When half-Heusler BiNiY is calculated with r²SCAN, the bulk modulus is 88 GPa.